Calculated properties

ordered PbZr₀.₅Ti₀.₅O₃ in #160, P on the Ti site (P_Ti), using elemental reference phases for the atomic chemical potentials / HSE06 hybrid DFT (remark: a hybrid suits this metal reservoir poorly; not checked against measurements) / midgap formation energy 4.91 eV / ground-state defect charge for E_F − E_V = E_g/2 1 e / defect formation energy of the +1 charge state for E_F at the valence band edge 2.95 eV / defect formation energy of the -1 charge state for E_F at the valence band edge 8.41 eV
surface reaction CH₂OH_ads → CH₂_ads + OH_ads over Pt(111) / harmonic transition-state theory on optB88-vdW//rev-vdW-DF2 (remark: the same calculation in rev-vdW-DF2 missed its lab check on barriers) / log10 of the forward rate constant in s⁻¹ at 200 °C -0.4 / log10 of the forward rate constant in s⁻¹ at 300 °C 2.0 / log10 of the forward rate constant in s⁻¹ at 400 °C 3.8 / log10(k_rev/s⁻¹) at 300 °C, per site at unit coverages 8.0
HfBr4 adsorbed on Si(100)-(2×1), with one Cl on each dimer atom, coverage 0.85 per nm², intact / r2SCAN+rVV10 (remark: at best metastable, as a reacted form is lower in r2SCAN+rVV10) / energy cost of deforming the surface to its adsorbed geometry 0.00 eV / energy cost of distorting the adsorbate from its free geometry to its adsorbed geometry 0.00 eV / interaction energy between the distorted adsorbate and distorted surface -0.37 eV / dispersion component of the adsorption energy from the nonlocal correlation functional -0.28 eV / change in zero-point energy upon adsorption 0.01 eV / top harmonic vibrational wavenumber of the adsorbate 276 1/cm
Zr3Pd4 in R-3, r2SCAN structure / LAK / mean Fermi velocity v_F 3.19 ×10⁵ m/s
gas-phase reaction P(SiMe3)3 → P(SiMe3)2 + SiMe3 / PBE0-D3(BJ) / r(P-Si), leaving ligand, reactant geometry 2.252 angstrom / total WMBO to the leaving ligand 0.94 / relaxed force constant of the bond that breaks 182 N/m / Q_Bader(L), L = leaving ligand, reactant geometry 0.60 e / D_e (frozen fragment geometries) 336 kJ/mol
free-standing HfO₂ slab (parent phase: monoclinic P21/c, orientation: (110), cation layers: 8), 1 × 3 O removed and 1 × 2 N added per 38 Å² of each surface / one-shot HSE06 on r2SCAN+rVV10 orbitals and geometries (remark: this method missed its lab check; the k-mesh can miss a band edge) / bulk-referenced ionization potential (average of the two surfaces) 7.00 eV
gas-phase reaction Li(OEt) → LiH + MeCHO / transition-state theory on ωB97M-V//PBE0-D3(BJ) (remark: not checked against measurements; the saddle lies below the separated products) / log10 of the high-pressure-limit unimolecular rate constant k∞ in s⁻¹ at 200 °C -4.6 / log10 of the high-pressure-limit unimolecular rate constant k∞ in s⁻¹ at 300 °C -0.8 / log10 of the high-pressure-limit unimolecular rate constant k∞ in s⁻¹ at 400 °C 2.0
amorphous SiO2 with 4.1 OH per nm², band of the antisymmetric deformation of CH3 bonded to Si (6 modes per cell) at the reacting site after the step O-H* + SiMe3(OEt) → O-SiMe3* + EtOH, 1.5 nm² cell / DFT (PBEsol) (remark: not checked against measurements; one small patch, and a learned potential made the glass; the product may have lower forms) / per-cell infrared absorption intensity for light polarized normal to the surface 7.5 km/mol
hydrolysis in aqueous acid (H₃O⁺) of the silicon–nitrogen bond of SiH(NH₂)₂-NHSiH₃ (a cluster representing hydrogen-rich nitride or polysilazane), 3 added explicit waters, c(etchant) = 1 mol/L, along the associative path / LC-ωPBE-D3(BJ)/SMD//B3LYP-D4 (remark: this method missed its lab check; the change with temperature is unreliable; probably overstates the barrier, as another protonated group would leave first; another path, with a much lower barrier, may be taken instead; ωB97M-V's Si-N barriers are far below those from measured etch rates) / log10 of the per-bond transition state theory rate in s⁻¹ at 80 °C in 1 M etchant 4.6 / log10 of the per-bond transition state theory rate in s⁻¹ at 160 °C in 1 M etchant 5.8
antipolar orthorhombic (Pbca) ZrO2 with Er on 18.8% of the cation sites and compensating vacancies on 4.69% of the O sites, stress-free, one quasi-random Zr26Er6O61 cell / r2SCAN+rVV10 (remark: not checked against measurements; the polar phase is strongly distorted; a more distorted form of the stress-free polar phase is lower; the antipolar phase is strongly distorted; a more distorted form of the stress-free antipolar phase is lower) / energy relative to the polar orthorhombic Pca2_1 phase -9.3 meV per formula unit
β-Si₃N₄(0001) (NH₂: 6.0/nm², NH: 6.0/nm²), reaction N-SiH2I* + H → N-SiH2* + HI (ligand's removal by a hydrogen atom; following N-H* + SiH2I2 → N-SiH2I* + HI; the grafted Si is bonded to one NH of the surface), cell area 1.50 nm² / rev-vdW-DF2//r2SCAN+rVV10 (remark: not checked against measurements; the saddle may be that of another motion) / energy barrier relative to the adsorbed reactants 0.04 eV / energy of the transition state with respect to the infinitely separated reactants -0.12 eV / backward activation energy from the adsorbed product complex 0.02 eV / maximum rise in energy from any state to a later one on the full reaction and desorption profile 0.29 eV
Mo (molybdenum) in #229, Mo-site Ir impurity at the screw dislocation (b = 1/2⟨111⟩), 1/2⟨111⟩ dislocation, line along ⟨111⟩, one defect every 8.1 Å along the dislocation / DFT (PBEsol) / bulk value of the shortest Ir bond length 2.74 angstrom / net charge on the iridium atom from Löwdin population analysis, in the bulk 0.24 e
MgO (magnesia) in #225, Pb on the Mg site (Pb_Mg) / HSE06 hybrid DFT (remark: a charge may not be stable) / ZPL of the conduction-band-to-defect transition (initial charge state +1) 3.44 eV / reorganization energy for electron capture by the q = +1 defect 1.22 eV / mean phonon energy ħω for electron capture at q = +1 85 meV / lower bound on the HR factor for electron capture at charge +1 14.4 / classical ΔE_b for nonradiative electron capture at charge +1 1.01 eV / E_em (radiative e⁻ capture, initial charge +1) 2.22 eV
amorphous Si2N2O with 1.7 NH2, 3.4 OH and 3.4 NH per nm², recoil ejection of OH from the surface, outward momentum normal to the surface imparted to the entire OH moiety, attached via 1 O–Si bond with its O lying 1.02 Å beneath the topmost atom, 1.18 nm² simulation cell, 0 K / r2SCAN meta-GGA (remark: not checked against measurements; a learned potential made the glass) / unrelaxed removal energy of neutral OH (all atoms fixed) 6.00 eV
interfacial Si dangling bond with two Si and one Ge neighbours at HfO₂/SiO₂ on Si₀.₇₅Ge₀.₂₅(001) coherently strained to Si, 0.4 Å into the Si0.75Ge0.25 from interface 1, the upper (001) face of Si0.75Ge0.25 against SiO2, total charge 0, reaction: Si• + H2 → Si-H + H / r2SCAN+rVV10 (remark: one path at one site in one model; the released atom ends up bonded, not free; a higher saddle may be missing; the same calculation in HSE06 missed its lab check) / ΔE‡ (forward) 1.40 eV
P42/nmc tetragonal HfO₂, Ba on 3.12% of cation sites, compensating O vacancies on 1.56% of O sites, in-plane lattice fixed to the polar phase's (111) plane at 0% biaxial strain, most stable orientation of this phase, one Hf₃₁BaO₆₃ special quasirandom structure / DFT-LDA (remark: the same calculation in r2SCAN+rVV10 missed its lab check; the tetragonal cell is distorted, and is tetragonal only on average) / ε_r^S (static, mean) 29.0 / static κ normal to the film at fixed strain, fourfold axis about 55° off the film normal 28.2 / lowest principal low-frequency permittivity at constant strain, electronic plus ionic 25.6 / middle eigenvalue of the static dielectric tensor at fixed strain 27.6 / highest principal static relative permittivity at constant strain 33.9